First-principles data

When a (10-10)-oriented surface of hexagonal AlTiSiN (space group P63mc) (9.8 Å thick) is calculated with SOGGA (remark: doubtful: a label or description may not fit the structure that was computed), the work function φ is 3.74 eV.
We ran DFT-r2SCAN on a neutral Cr interstitial in monoclinic AgCrTiS4 (space group P2/m) (28 atoms/cell) (remark: doubtful: the moment doesn't fit the electron count, so bands are partly filled on this k-mesh) and found that its total spin moment per cell is 16.3 Bohr magnetons and its maximum local spin moment is 3.822 Bohr magnetons.
We ran BLYP on a film with its surfaces parallel to the (0001) planes of Mg6Ir2Rh (~8 Å thick, indexed on the ordered crystal's axes, outermost Mg replaced by Ag) and found that its DOS within ~0.2 eV of EF is 0.567 states/eV per atom.
When a neutral missing Ge atom (site 2 of 2) in rhombohedral Sc2Ge2Te5 (space group R3m) (36-atom simulation cell, with respect to the elemental phases) is calculated with DFT (LDA) (remark: doubtful: it includes the strain energy of another functional's geometry), the defect formation energy is 0.65 eV.
We ran DFT-r2SCAN on a (100)-oriented surface of tetragonal YPt5Al2 (space group I4/mmm) (6.1 Å thick) (remark: doubtful) and found that its DOS within ~0.2 eV of EF is 0.316 states/eV per atom.
When a film with its surfaces parallel to the (11-20) planes of TiSe (≈8 Å thick, Se → Te substitution at the outermost Se sites) is calculated with DFT-PBEsol, the DOS within ~0.2 eV of EF is 0.912 states/eV per atom.
When the (101) surface of V3Rh2 (space group I4/mmm) (8.6 Å film) is calculated with WC, the work function φ is 4.04 eV.
When a neutral missing C atom (site 2 of 4) in monoclinic ordered Sn0.5Si3Ge1.5C2 (space group Cm) (42 atoms/cell) is calculated with SCAN+rVV10, the DOS within ~0.4 eV of EF is 0.167 states/eV per atom.
We ran DFT-PBEsol on tetragonal ordered In0.8Al0.2As (space group I-4) and found that its compression modulus is 58 GPa.
We ran DFT-r2SCAN on Ag2GaBS4 (space group I-4) and found that its enthalpy of formation is -0.50 eV/atom.
When a (100) film of CaRuP (about 12 Å thick (on the ordered crystal's own axes)) is calculated with HSE12, the work function φ is 3.14 eV.
When Zr replacing vanadium in V2AlC MAX phase (space group P63/mmc) (on 1 of 16 sublattice sites) is calculated with OFR2 (remark: doubtful: it includes the strain energy of another functional's geometry), the energy of substitution is 0.51 eV.
We ran DFT-PBEsol on a (010)-oriented surface of orthorhombic MnFe2Co8Ni (space group Cmm2) (10.5 Å thick) and found that its work function φ is 4.81 eV.
When MnSnSe4 (space group P-1) is calculated with rev-vdW-DF2, the magnetic moment per atom is 0.48 μ_B/atom.
When a (11-20)-oriented surface of rhombohedral AuIn2Sn2Sb (space group R-3m) (5.4 Å thick) is calculated with HSEsol, the computed energy band gap is 0.00 eV.
We ran DFT-HSE06 on a neutral Li interstitial in In3Al3P5Sb (space group Cm) (36-atom cell) and found that its computed maximum gap around the Fermi energy is 1.449 eV and its computed gap between the highest occupied and lowest unoccupied levels is 0.000 eV.
When In8N4P2SbAs (space group P1) is calculated with SOGGA, the DOS within ~0.4 eV of EF is 0.188 states/eV per atom.
When K substituting for Cs in CsF2 (space group I4/mmm) (12.5% K) is calculated with DFT-PBEsol, the DOS within ~0.4 eV of EF is 0.452 states/eV per atom.
When a neutral Co antisite on the Cu site in monoclinic Co2AgCu (space group Cm) (36 atoms/cell) is calculated with DFT-r2SCAN, the average displacement of first-nearest-neighbor atoms away from the defect site is -0.004 angstrom and the displacement d_max of the most displaced host atom is 0.028 angstrom.
When a (11-20)-oriented surface of rhombohedral AgCuF6 (space group R-3) (7.9 Å thick) is calculated with HISS (remark: doubtful: it includes the strain energy of another functional's geometry), the γ_surf is 0.66 J m⁻².
When In replacing Mg in hexagonal MgLaSn (space group P63/mmc) (on 1 of 12 sublattice sites) is calculated with DFT-r2SCAN, the DOS within ~0.4 eV of EF is 0.510 states/eV per atom.
We ran DFT-HSE06 on a (100)-oriented surface of orthorhombic ordered InP0.2As0.8 (space group Imm2) (8.5 Å thick) and found that its γ_surf is 0.55 J m⁻².
We ran HSEsol on a (101)-oriented surface of tetragonal YMn2Ga4 (space group I4/mmm) (4.0 Å thick) and found that its magnetic moment per atom is 1.21 μ_B/atom.
We ran DFT-r2SCAN on a neutral Co antisite on the Fe site in trigonal Fe2Co3Ge (space group P-3m1) (36 atoms/cell) (remark: doubtful: the result may have an error that comes from the set-up or the analysis) and found that its average displacement of first-nearest-neighbor atoms away from the defect site is -0.002 angstrom.